First-principles data

| Compound | Symmetry | Functional | Volume [Å³/atom] |
|---|---|---|---|
| Mg2Ni3P | P63/mmc, no. 194 | r2SCAN meta-GGA | 12.6 |
| Sc3Pd2Ni | P-3m1 | SevenNet-0 (machine-learned potential) | 17.5 |
| sodium aurate | Cmcm, no. 63 | r2SCAN+D4 | 14.4 |
| Y5SbBi4 | Immm, no. 71 | GGA-PBEsol | 30.0 |